Calculated properties

Q: What does EAM (force field) give for Mg3Cu5 (C222, No. 21) (+2% uniaxial strain along [001], other dimensions held)?
A: The strain-induced change in total energy is 2.436 meV per atom and the axial stress under uniaxial loading (tensile positive) is 2.339 GPa.

Q: What does MACE-MPA-0 (machine-learned potential) give for PdNiSi2 (Pmn21) (+1% uniaxial strain along [001])?
A: The strain-induced change in total energy is 0.600 meV per atom and the axial stress under uniaxial loading (tensile positive) is 1.435 GPa.

Task: estimate the GFN1-xTB (tight binding) result for Mo2S3Se (P3m1) (+1.2% uniaxial strain along [11-20]) (remark: doubtful: it relaxed to a cell whose proportions differ from the given one's by over 8%).
Answer: strain-induced change in total energy 1.079 meV per atom and axial stress under uniaxial loading (tensile positive) 1.534 GPa

Q: What does PET-MAD-S 1.6 (machine-learned potential) give for Hf3CN2 (C2/m, No. 12) (-2% biaxial strain in the (001) plane)?
A: The strain-induced change in total energy is 16.76 meV per atom and the ⟨σ∥⟩ (tension positive) is -11.77 GPa.

Task: estimate the PBE+D3 result for gallium(III) antimonide (-2.4% uniaxial strain along [001], other dimensions held).
Answer: strain-induced change in total energy 3.349 meV per atom and axial stress under uniaxial loading (tensile positive) -1.841 GPa

Q: What does rigid-ion Morse (force field) give for MgZnO2 (R3m, No. 160) (+3% biaxial strain in the (0001) plane)?
A: The strain-induced change in total energy is 14.94 meV per atom and the ⟨σ∥⟩ (tension positive) is 6.538 GPa.

Q: What does PET-OMAD-S (machine-learned potential) give for orthorhombic nickel monogermanide (Pnma, No. 62) (+0.8% biaxial strain in the (001) plane)?
A: The strain-induced change in total energy is 1.120 meV per atom and the ⟨σ∥⟩ (tension positive) is 1.688 GPa.

Task: estimate the DFT-PBE result for Li2PbSn (P4/mmm, No. 123) (-3% uniaxial strain along [110]) (remark: doubtful).
Answer: strain-induced change in total energy 2.893 meV per atom